Simulation summary

Compound, Space group, measured, Theory, Remark, Result
BaCu2SnSe4, Ama2, -, "r2SCAN, Reuss's bound at 300 K", -, Reuss bulk modulus K_R at 300 K (r2SCAN) 37.9 GPa
monoclinic Pd7Se2, P21/c, -, r²SCAN, -, intermediate-to-maximum principal plasma frequency ratio 0.99; solar-weighted absorptance of a planar surface 43 %; visible light transmittance of a film 10 nm thick 27 %; plasmonic quality factor −ε_1/ε_2 at 633 nm 0.06; reflectance at 633 nm 53 %; ΔR between polarizations at 633 nm 3 points
Heusler GaTiFe2, -, -, r2SCAN+DMFT at 600 K with a fixed double counting, with mostly assumed scattering, "κ_el (DMFT, PM phase, T = 600 K) 15.4 W m⁻¹ K⁻¹"
trigonal Mo2TeSe3, P3m1, -, r2SCAN+rVV10, -, "κ_ph,a (300 K, r2SCAN BTE) 38.58 W m⁻¹ K⁻¹; b-axis κ_l at T = 300 K obtained by solving the BTE with the r²SCAN functional 38.58 W m⁻¹ K⁻¹; κ_ph ∥ c (300 K, BTE, r2SCAN) 1.74 W m⁻¹ K⁻¹; κ-weighted median phonon MFP (r2SCAN, BTE, 300 K) 110.8 nm; lattice contribution to the thermal conductivity at 300 K (directional average, single isotope per element, r2SCAN + BTE) 28.40 W m⁻¹ K⁻¹; four-phonon scattering fraction for heat-carrying modes at 300 K from the Boltzmann transport equation with r2SCAN 2.4 %"
rhombohedral ReLaN3, R-3c, -, r²SCAN, -, net magnetic moment μ 0.00 μB/atom
orthorhombic ZnCuMg, Imma, -, "r2SCAN, with independent particles", -, 193 nm k value of the film 1.69; real part of the film's complex refractive index at 193 nm 0.63
rhombohedral IrLuSr3O6(11-20) surface, R-3c, -, r²SCAN, -, valence band maximum below the vacuum level 2.32 eV
monoclinic ThK2S3, C2/m, -, HSE06, -, calculated energy gap 3.96 eV
chalcopyrite AlAgTe2, -, "band gap = 2.27 eV (chalcopyrite, 300 K)", r2SCANh, -, calculated energy gap 2.25 eV
MgCrB4, Pbam, -, PBEsol, -, calculated energy gap 0.00 eV
monoclinic GdK3I6, P21/c, -, r2SCAN+rVV10, -, E_f -1.66 eV atom⁻¹
monoclinic Mg3SeS2, Cc, -, r²SCAN, -, V/N 23.7 Å³/atom